Simulation summary

compound; space group; functional; remark; magnetization M [μ_B/atom]
TbNi2Si6; #63; DFT-r2SCAN; 4f moments left out; 0.00